Simulation summary

Formula & Symmetry & System & Method & Remark & Result & lab value \\
\hline
AlGa3P4 & P-42m & Ge substituting for P, under +2.4% of biaxial strain in the (001) plane, 1 in 16 & PET-OMAD-S (machine-learned potential) & - & substitution energy 1.56 eV & - \\
MgZnO2 & P-6m2 & (11-20) surface, 7.0 Å film & GLLB-SC & - & theoretical band gap 3.38 eV & Mg0.5Zn0.5O (alloy): band gap 4.5 eV (film, metastable solid solution) \\
PbSi3C3Sn & P3m1 & sheet, 2 layers & rev-vdW-DF2 & - & cleavage energy 0.53 J/m2 & - \\
TaIrSi$_2$(100) slab & Pmn2$_1$, No. 31 & thickness t = 6.2 Å & LDA & doubtful: it includes the strain energy of another functional's geometry & surface energy 1.70 J/m2 & - \\
SiSSe & P3m1, No. 156 & freestanding sheet, 2 monolayers & PW91 & - & theoretical smallest direct gap 1.204 eV & - \\
ordered Sn$_{0.25}$Si$_{0.75}$(010) slab & Fmm2, No. 42 & film thickness: 4.8 Å, termination: H & PBEsol & - & distance between the film's outermost nuclei other than H 3.500 Å; shortest distance between two atoms other than H 2.359 Å & - \\
CdInGaSe$_4$ & I$\bar{4}$, No. 82 & - & PBE & - & elastic constant C33 42.20 GPa; elastic constant C44 21.93 GPa; highest zone-centre vibration of the computed cell 235.5 cm⁻¹; energy of mixing from CdGa2Se4 and CdIn2Se4 in the I-4 structure -0.151 meV/atom; Poisson's ratio (Hill average) 0.254; longitudinal speed of sound in a polycrystal 3.126 km/s & - \\
La$_6$GaAs & P4/mmm, No. 123 & - & PET-OMat-S (machine-learned potential) & - & volume 29.3 Å³/atom & - \\
HfZr$_5$N$_6$(100) slab & C2/m, No. 12 & thickness t = 6.9 Å & PBE & - & surface energy 1.40 J/m2 & - \\
GeSi$_3$C$_3$Sn(11$\bar{2}$0) slab & P3m1, No. 156 & thickness t = 3.4 Å & PBE & - & ionization energy 4.81 eV & - \\
Ca$_4$CTeI$_2$(010) slab & C2/m, No. 12 & thickness t = 4.2 Å & SevenNet-l3i5 (machine-learned potential) & - & surface energy 0.37 J/m2 & - \\
Ag$_3$In$_2$BiO$_6$(010) slab & C2/m, No. 12 & thickness t = 15.3 Å & PBEsol & - & ionization energy 5.09 eV & - \\
rock salt lutetium monobismuthide(001) slab & Fm$\bar{3}$m, No. 225 & thickness t = 12.3 Å & LDA & - & density of states within about 0.2 eV of the Fermi level 0.159 states/eV per atom & - \\
InBPAs(11$\bar{2}$0) slab & P3m1, No. 156 & thickness t = 5.6 Å & vdW-DF-C09 & doubtful: so small a gap may close between the k-points & theoretical band gap 0.06 eV & - \\
SnSi$_5$C$_4$Ge$_2$ & P1, No. 1 & neutral Sn on the Si site ($\mathrm{Sn_{Si}}$) (site 1 of 5), 24-site supercell & LDA & - & density of states within about 0.4 eV of the Fermi level 0.169 states/eV per atom & - \\
AuIn$_2$Sn$_2$(010) slab & Fmm2, No. 42 & thickness t = 9.7 Å & PBE & - & work function 4.16 eV & - \\
Y3GaO6 & R3 & - & PBEsol & - & energy of formation -3.17 eV/atom & - \\
Na$_2$CdCl$_4$(010) slab & Pbam, No. 55 & thickness t = 17.7 Å & PBEsol & - & theoretical smallest direct gap 3.885 eV & - \\
MgZnSnO$_4$ & Imma, No. 74 & - & PBEsol & - & lattice constant a 6.053 Å; lattice constant b 6.238 Å; lattice constant c 8.703 Å & - \\
ordered InTe$_{0.5}$Se$_{0.5}$ & R3m, No. 160 & freestanding sheet, 1L nanosheet & LDA & doubtful & ionization energy 5.81 eV & - \\
InGaN2 & P3m1 & (11-20) surface, 10.1 Å film & PBEsol & - & electron affinity 4.69 eV & - \\
Fe$_2$AsI & P4mm, No. 99 & freestanding sheet, 1L nanosheet & PBE+D3(BJ) & - & net moment 1.27 μB/atom & - \\
tantalum disulphide & R$\bar{3}$m, No. 166 & - & rSCAN & - & density of states at the Fermi level 0.460 states/eV per atom; mean Fermi velocity 6.397 10⁵ m/s & - \\
NiCuAl3 & P3m1 & - & MACE-MPA-0 (machine-learned potential) & without LO-TO splitting & top optical phonon 363 cm-1 & - \\
TiSi$_2$TaC$_4$ & P3m1, No. 156 & substitutional Pb impurity at the Ti site ($\mathrm{Pb_{Ti}}$), 1 in every 4 substituted & RPBE & - & density of states within about 0.4 eV of the Fermi level 0.230 states/eV per atom & - \\
delta′-niobium(III) nitride(10$\bar{1}$0) slab & P6$_3$/mmc, No. 194 & thickness t = 7.8 Å & PBE & - & work function 3.62 eV & NbN (phase not stated): work function 3.92 eV \\
TiW & P21/m & (001) surface, 10.3 Å film & PBE & - & work function 2.76 eV & - \\
Pb2SeTe & R-3m & - & PBE & - & volume 32.6 Å³/atom & - \\
lanthanum orthotantalate(100) slab & I$\bar{4}$m2, No. 119 & thickness t = 4.0 Å & PBE & - & electron affinity 2.49 eV & - \\
PtAs2 & C2/m & (001) surface, 16.6 Å film & PBEsol & - & work function 4.70 eV & - \\
NiCuAl$_2$(110) slab & P4/mmm, No. 123 & thickness t = 8.2 Å & PBEsol & - & density of states within about 0.2 eV of the Fermi level 0.405 states/eV per atom & - \\
KNaTe(001) slab & Pnma, No. 62 & thickness t = 9.4 Å & PBE & - & theoretical smallest direct gap 1.785 eV & - \\